Calculated properties

formula	space group	method	DOS at the Fermi level [per eV per atom]
HgTi2Si2N5	No. 156	r2SCAN+rVV10	0.16
PdSbI	No. 198	r2SCAN	0.667